Simulation summary

At the DD-r2SCAN level, Zr on Hf's site next to a vacancy of O in monoclinic HfO2 (P21/c) (on the O site with 4 Hf neighbours at a mean 2.20 Å, net spin 1 μB at charge +1 and 0 μB at charge 0, in a metastable form at charge +1) (remark: the host also self-traps holes; such values missed their lab check) shows an emission FWHM at 0 K for hole capture in charge state 0 of 0.49 eV.

At the DD-r2SCAN level, substitutional yttrium (Y_Si) in silicon (net spin 1 μB at charge 0 and 0 μB at charge -1) (remark: such values missed their lab check) shows a luminescence band width at 0 K for capture of an electron by the defect with charge 0 of 0.09 eV and an emission FWHM at 0 K for hole capture in charge state -1 of 0.07 eV.

At the DD-r2SCAN level, an arsenic-for-silicon substitution adjacent to a vacant carbon site (As_Si–Va_C) in 4H-silicon carbide (on the hexagonal site of C and the hexagonal site of Si, net spin 1 μB at charge +2 and 0 μB at charge +1) (remark: such values missed their lab check) shows a luminescence band width at 0 K for capture of an electron by the defect with charge +2 of 0.36 eV and an emission FWHM at 0 K for hole capture in charge state +1 of 0.37 eV.

At the HISS level, a hafnium-for-silicon substitution (Hf_Si) in β-silicon nitride (net spin 1 μB at charge -1 and 0 μB at charge -2) (remark: such values missed their lab check) shows an emission FWHM at 0 K for hole capture in charge state -2 of 0.79 eV.

According to DFT-r2SCAN, a ruthenium-for-gallium substitution (Ru_Ga) in gallium nitride (net spin 3 μB at charge 0 and 4 μB at charge -1, in a metastable form at charge 0) (remark: a lower electronic state was found; the spin is unsure; such values missed their lab check) has an emission FWHM at 0 K for hole capture in charge state -1 of 0.32 eV.

According to HISS, an iridium-for-silicon substitution (Ir_Si) in alpha-quartz silica (net spin 2 μB at charge +1 and 3 μB at charge 0, in a metastable form at charge +1) (remark: such values missed their lab check) has a luminescence band width at 0 K for capture of an electron by the defect with charge +1 of 0.58 eV and an emission FWHM at 0 K for hole capture in charge state 0 of 0.58 eV.